DFT results

At the r²SCAN with HSE06 band edges level, IrGa on AlSb(001) (remark: this method failed its lab check) shows an n-type Schottky barrier of 1.09 eV and a p-type Schottky barrier of 0.48 eV.

According to r²SCAN with HSE06 band edges, Ti₃Ga in contact with H-terminated diamond (110) (remark: this method failed its lab check) has an n-type Schottky barrier of 4.89 eV and a p-type Schottky barrier of 0.40 eV.

According to r²SCAN with HSE06 band edges, Ta2Ni on InP(001) (remark: this method failed its lab check) has an n-type Schottky barrier of 0.43 eV and a p-type Schottky barrier of 0.91 eV.

According to r²SCAN+rVV10 with HSE06 band edges, single-layer GaSe contacted by As (0001) (remark: this method failed a lab check: a barrier's change between two contacts, against spectra) has an n-type Schottky barrier of 0.892 eV and a p-type Schottky barrier of 2.096 eV.

According to r²SCAN+rVV10 with HSE06 band edges, NbRu (101) (P4/mmm) on top of ScNiBi (110) (F4̄3m) (remark: this method failed a lab check: a barrier's change between two metals on one substrate) has an n-type Schottky barrier of 0.02 eV and a p-type Schottky barrier of 0.19 eV.

At the r2SCAN level, C49-TiSi₂(131)/Si(111):Se_Si, interface site (1.3×10¹⁴ cm⁻²) (remark: a nearly equal site gives another shift; an idealized interface; this method failed its lab check) shows an electron SBH of 0.31 eV and a Schottky barrier height for holes of 0.47 eV.

According to r²SCAN+rVV10 with HSE06 band edges, single-layer SnO contacted by ZrC (100) (remark: this method failed a lab check: a barrier's change between two contacts, against spectra) has an n-type Schottky barrier of 1.899 eV and a p-type Schottky barrier of 2.089 eV.

According to r²SCAN with HSE06 band edges, Ni₃B in contact with 4H-SiC (0001) (remark: this method failed its lab check) has an n-type Schottky barrier of 1.24 eV and a p-type Schottky barrier of 1.89 eV.

At the r²SCAN with HSE06 band edges level, Li on InGaP2(001) (remark: this method failed a lab check: a barrier's change between two contacts on one III–V crystal; this method failed a lab check: a barrier's change between two nitrides or other such compounds on Si or Ge) shows an n-type Schottky barrier of 0.08 eV and a p-type Schottky barrier of 1.66 eV.

At the r²SCAN+rVV10 with HSE06 band edges level, the wurtzite-structured ZnO (112̄0)–CuAu (101) interface shows an n-type Schottky barrier of 0.48 eV.

At the r²SCAN with hybrid band edges level, the Sc₀.₇Zr₀.₃O₁.₆₅/Si insulator-semiconductor interface (remark: a learned potential made the glass; this method failed its lab check) shows an electron barrier height of 1.398 eV and a hole barrier height of 3.311 eV.

According to r²SCAN+rVV10 with HSE06 band edges, the rutile-structured ZnF₂ (100)–Ag (001) interface has an n-type Schottky barrier of 0.80 eV.